DFT results

## bixbyite In2O3 [Ia-3], Pd on In's site, charge 0, spin 1/2, on the In site with 6 O at a mean 2.18 Å, about Ci symmetry, nucleus: In with 6 O at 2.13 to 2.23 Å, 3.32 Å from the atom with the most spin, mean of 2 alike
HSE06 results
remark: rough, as it's sensitive to the k-mesh; the isotropic part lacks core polarization
smallest-magnitude principal value of the ¹¹⁵In hyperfine tensor: -9.70 MHz
intermediate-magnitude principal value of the ¹¹⁵In hyperfine tensor: -10.3 MHz
largest-magnitude principal value of the ¹¹⁵In hyperfine tensor: -10.4 MHz